Simulation summary

Task: estimate the r2SCAN+rVV10 result for Ga-substituted wurtzite AlN (8.33% cation-site substitution) (fully relaxed, single Al$_{44}$Ga$_4$N$_{48}$ SQS).
Answer: V per cation 20.90 Å³, c/a 1.606 and average internal parameter u 0.3810

Q: What does DD-PBE0 + transition-state theory with r2SCAN prefactors give for oxygen vacancy (V_O) in amorphous indium gallium zinc oxide with In:Ga:Zn = 1:3:6 (N = 154 atoms, sample 2) (remark: a learned potential made the glass; not checked against measurements; corrected for the glass's own relaxation)?
A: The activation energy of diffusion for the defect in the +2 charge state, 100–400 °C is 1.91 eV and the log₁₀(D₀ / cm² s⁻¹) for charge state +2, 100–400 °C is -0.3.